Simulation summary

Formula  Space group  Case  Theory  Remark  Result
trigonal Ti2SnO6  No. 162  (11-22) surface plane  r2SCAN  -  surface energy 1.16 J/m2
thortveitite-type cadmium pyrovanadate  -  (110) surface plane  r2SCAN  on (110), nearest to Cd and O  barrier to splitting adsorbed H2 in r2SCAN 0.70 eV; barrier to splitting gaseous H2 in r2SCAN 0.588 eV; energy of H2's fragments side by side in r2SCAN 0.52 eV; transition-state energy for splitting H2 in r2SCAN 0.59 eV
trigonal Ba2Ni3  No. 164  -  rev-vdW-DF2  -  net moment 0.00 μB/atom
hexagonal Hf3Ti2Ge3  No. 193  -  PBEsol  -  bulk modulus 146 GPa
orthorhombic Li4Sr3P4  No. 71  -  HSE06  -  calculated least direct gap 0.93 eV; calculated band gap with spin-orbit coupling 0.80 eV
triclinic Pb7CrZr8O24  No. 1  -  B3LYP  -  energy of formation -2.74 eV/atom
orthorhombic indium trifluoride  No. 63  -  r2SCAN  -  shear modulus 23 GPa; Young's modulus 52 GPa
orthorhombic BaAu2GeSe4  No. 23  -  HSE06  -  net moment 0.00 μB/atom
monoclinic Ca2ZnAsN  No. 11  -  r2SCAN  -  energy of formation -1.05 eV/atom
tetragonal BeCdSn2As4  No. 121  -  r2SCAN  -  net moment 0.00 μB/atom
monoclinic Bi8Ge7MoTe20  No. 8  -  r²SCAN+rVV10  -  calculated band gap 0.00 eV
rhombohedral TiSn(BO3)2  No. 148  -  r²SCAN+rVV10  -  net moment 0.00 μB/atom
hexagonal CaCuSb  No. 194  -  r2SCAN  -  energy of the cheapest swap of two unlike atoms 2.93 eV
tetragonal CuHg2AlSe4  No. 82  -  r2SCAN  -  energy of formation -0.51 eV/atom
tetragonal Sc4Co3Ru  No. 123  -  r2SCAN  -  volume 15.8 Å³/atom
cubic PtSnS  No. 198  -  r²SCAN+rVV10  -  volume 19.3 Å³/atom
hexagonal lanthanum sesquioxide  -  Mn interstitial (Mn_i)  r²SCAN, against HSE06's band edges  -  defect's donor level, below the conduction-band bottom 0.91 eV; defect's acceptor level, above the valence-band top 4.66 eV; defect's deepest level, from the nearer band edge 2.20 eV
GeAs4S8  F-43m  -  r²SCAN+rVV10  -  energy of formation -0.15 eV/atom
orthorhombic lithium tetrabromopalladate  No. 64  (010) surface plane  r²SCAN+rVV10  -  adsorption energy of H2O by the try's functional -0.69 eV
monoclinic ordered AgGa0.5Al0.5O2  No. 7  -  HSE06  -  volume 13.3 Å³/atom
YCrO3  Pnma  (121) surface  r2SCAN  -  adsorption energy of whole CH4 in the try's functional -0.20 eV
zinc-blende cadmium monosulfide  -  (110) surface plane  r2SCAN  -  adsorption energy of whole H2 in r2SCAN -0.07 eV
monoclinic Fe2Ga2Se5  No. 12  -  r²SCAN+rVV10  -  bulk modulus 42 GPa
Ir3Al  Imm2  -  r2SCAN  -  shear modulus 145 GPa; Young's modulus 377 GPa